Co2FeAl(110)/hexagonal Si3N4(10-10) Schottky contact
functional: r2SCAN+rVV10 with HSE06 band edges
remark: this method failed a lab check: a barrier's change between two metals on one substrate
Schottky barrier height for electrons: 3.79 eV
Schottky barrier height for holes: 2.00 eV

NaSbO3/BiGaO3 on NdGaO3(001)
functional: a dielectric-dependent hybrid + SOC
remark: this method failed a lab check: barrier for electrons
electron barrier from NaSbO3 into BiGaO3: 1.54 eV

Pt2Si(101)/MnIr(110) interface
functional: r2SCAN+rVV10
ideal work of separation (W_sep): 3.54 J m-2
minimum distance across the interface d_min: 2.46 Å
CPD: 0.122 eV

Pm-3m LaSn3(100) on Fm-3m MgO(100)
functional: r2SCAN+rVV10
remark: this method failed a lab check: work of separation
ideal work of separation (W_sep): 0.594 J m-2

Ga3InO6 in P-1
functional: r2SCAN
bulk modulus B0: 165 GPa

Ge0.875Sn0.125/Si on Si0.25Ge0.75(001)
functional: HSE06 + SOC
electron barrier from Ge0.875Sn0.125 into Si: -0.622 eV
hole barrier from Ge0.875Sn0.125 into Si: 0.910 eV
calculated Eg(Si): 0.627 eV

B6As(10-11) on a BaSnO3(110) substrate
functional: r2SCAN+rVV10 with HSE06 band edges
hole barrier from B6As into BaSnO3: 1.76 eV
electron barrier from BaSnO3 into B6As: 2.57 eV

FeNi3(111)/Cr2O3(0001) interface
functional: r2SCAN+rVV10
remark: this method failed a lab check: work of separation
ideal work of separation (W_sep): 1.63 J m-2

CaS(100) on a TbN(100) substrate
functional: r2SCAN+rVV10 with HSE06 band edges
remark: 4f levels left out
hole barrier from CaS into TbN: -1.61 eV
electron barrier from TbN into CaS: 1.06 eV

junction between In0.25Ga0.75As0.75Sb0.25 and AlAsSb (Sb fraction 0.4375), strained to InP (001)
functional: HSE06 + SOC
electron barrier from In0.25Ga0.75As0.75Sb0.25 into AlAs0.5625Sb0.4375: 0.617 eV
hole barrier from In0.25Ga0.75As0.75Sb0.25 into AlAs0.5625Sb0.4375: 0.401 eV
calculated Eg(In0.25Ga0.75As0.75Sb0.25): 0.534 eV
calculated Eg(AlAs0.5625Sb0.4375): 1.55 eV

Hf2ZnCaO6 in R-3
functional: r2SCAN
formation energy from the elements: -3.2 eV/atom

PtTa/amorphous Al2O3 interface
functional: r2SCAN
remark: a learned potential made the glass; this method failed a lab check: effective work function on HfO₂
effective work function (EWF): 4.30 eV

junction between GaAsSb (Sb fraction 0.6875) and AlAs, strained to In0.25Ga0.75As (110)
functional: HSE06 + SOC
electron barrier from GaAs0.3125Sb0.6875 into AlAs: 0.0781 eV
calculated Eg(AlAs): 1.92 eV

YCu5(10-10)/ZnSb(001) interface
functional: r2SCAN+rVV10
minimum distance across the interface d_min: 2.32 Å
interface dipole: -0.835 eV

Fm-3m Li2S(110) on Fd-3m Ge(110), fit 3
functional: r2SCAN+rVV10
ideal work of separation (W_sep): 0.893 J m-2
minimum distance across the interface d_min: 2.45 Å
interface dipole: -1.65 eV

WS2(0001) on an AlP(110) substrate
functional: r2SCAN+rVV10 with HSE06 band edges
hole barrier from WS2 into AlP: 0.891 eV
electron barrier from AlP into WS2: 0.129 eV